First-principles data

formula  space group  case  theory  formation energy [eV]
La₂MoO₆  P2₁/c, no. 14  neutral V_Mo defect, 36-atom cell, from the pure elements  HSE06  14.92